DFT results

crystal & symmetry & case & lab value & method & result \\
\hline
BaSrSbI & #160 & - & - & HSE06 & lattice constant a 4.969 Å; cell parameter along the c axis 24.33 Å; ρ 4.534 g/cm³; average distance from each atom to its closest neighbor 3.409 Å; minimum distance between any two atoms 3.290 Å \\
PtAg3Cu4 & #25 & palladium incorporated on the copper sublattice (Pd(Cu)) (site 1 of 4), 12.5% Pd-doped & - & r2SCAN & lattice constant a 3.886 Å; unit cell dimension b 3.897 Å; cell parameter along the c axis 7.629 Å; average distance from the dopant site to its 12 nearest neighbors 2.718 Å; change in average atomic volume 1.779 % \\
delafossite ScCuO2 & #166 & - & a = 3.22, c = 17.099 Å (delafossite) & r2SCAN & lattice constant a 3.216 Å; cell parameter along the c axis 17.03 Å \\
Au2AgSn & P4/mmm & - & - & r2SCAN & lattice constant a 3.654 Å; cell parameter along the c axis 5.790 Å \\
TiTaW4 & #65 & - & - & r2SCAN & lattice constant a 4.487 Å; unit cell dimension b 9.655 Å; cell parameter along the c axis 4.487 Å \\
Cd3ZnSe4 & #215 & - & - & r2SCAN & lattice constant a 6.022 Å \\
Cs5CuBi2 & #166 & - & - & HSE06 & lattice constant a 6.593 Å; cell parameter along the c axis 30.41 Å; ρ 4.987 g/cm³; average distance from each atom to its closest neighbor 3.441 Å; average distance from Cs to its 8 nearest neighbors 4.073 Å \\
CuGePS & #160 & gallium incorporated on the germanium sublattice (Ga(Ge)), 1 out of 13 & - & r2SCAN & lattice constant a 3.743 Å; cell parameter along the c axis 18.48 Å; average distance from the dopant site to its 4 nearest neighbors 2.347 Å; change in average atomic volume -0.152 % \\
GeSi7 & Cm & Mg substituting for Si (site 3 of 7), 3.57% Mg & - & r2SCAN & lattice constant a 12.88 Å; unit cell dimension b 3.889 Å; cell parameter along the c axis 6.737 Å; average distance from the dopant site to its 4 nearest neighbors 2.562 Å; change in average atomic volume 1.819 % \\
β-GaSe & #194 & - & a = 3.755 Å (β (GaS type), β assignment uncertain) & rVV10 & lattice constant a 3.842 Å; cell parameter along the c axis 16.20 Å \\
Cr4NiGaS8 & #119 & selenium incorporated on the sulfur sublattice (Se(S)) (next to 3 Cr and 1 Ni), 1 out of 16 & - & PBEsol & lattice constant a 6.900 Å; cell parameter along the c axis 9.762 Å; average distance from the dopant site to its 4 nearest neighbors 2.406 Å; change in average atomic volume 1.162 % \\
Zr3GeO8 & I-42m & Ti substituting for Ge, 1 in 4 & - & r2SCAN & lattice constant a 5.023 Å; cell parameter along the c axis 10.49 Å; average distance from the dopant site to its 4 nearest neighbors 1.842 Å; change in average atomic volume 0.235 % \\